- Pd₃B (space group Pnma, orthorhombic), (001) surface plane, 7.2 Å thick film: PBEsol average nearest-neighbor distance 2.074 Å, extent of the slab's atomic coordinates along the surface normal 5.530 Å, shortest nearest-neighbor distance 2.014 Å
- ordered Mo₀.₇₅W₀.₂₅S₂ (space group Imm2, orthorhombic), bismuth dopant on a molybdenum site (site 2 of 2), 1-in-6 replacement: rVV10 (remark: doubtful) net spin magnetisation per cell 0.161 Bohr magnetons, largest local spin magnetic moment μ_spin 0.034 Bohr magnetons
- ordered WS₁.₅Se₀.₅ (space group P3m1, trigonal): optB88-vdW calculated largest eigenvalue gap in the neighborhood of the Fermi level 0.818 eV, calculated E_gap (HOMO-LUMO) 0.818 eV
- CoNi₃Si₈ (space group Cmmm, orthorhombic): AM05 density of states within about 0.4 eV of the Fermi energy 0.193 states/eV per atom
- In₂Al₃GaSe₄S₂, 2D slab: PBE electron affinity 4.09 eV
- InZnSiN₃ (space group Cc, monoclinic): PET-OMat-S (machine-learned potential) volume per atom 12.2 Å³/atom
- ordered In₀.₄Al₀.₆As (space group Imm2, orthorhombic), (100) surface plane, 8.3 Å thick film: MS2 electron affinity 4.09 eV
- ordered W₀.₇₅Mo₀.₂₅Se₂ (space group Pmm2, orthorhombic), neutral tungsten vacancy (site 2 of 3), 24-site supercell: PBE+D3(BJ) (remark: doubtful: the moment doesn't fit the electron count, so bands are partly filled on this k-mesh) calculated E_gap (HOMO-LUMO) 0.000 eV
- ScBi₂AlO₆ (space group R3, rhombohedral): MACE-MPA-0 (machine-learned potential) frequency of the highest optical mode at Γ in the computed cell 578.0 cm⁻¹
- NiAs-type PtSb (space group P63/mmc), Au substituting for Pt, 1 in 16: PBE a 4.233 Å, c lattice constant 5.564 Å, average distance from the impurity site to the 8 nearest atoms 2.856 Å, volumetric strain based on volume per atom 0.782 %
- Hg₃STe₂ (space group P3m1, trigonal): PET-MAD-S 1.6 (machine-learned potential) volume per atom 32.3 Å³/atom
- AgCuAl (space group Imm2, orthorhombic), (010) surface plane, 7.9 Å thick film: PBEsol calculated VBM–CBM gap 0.00 eV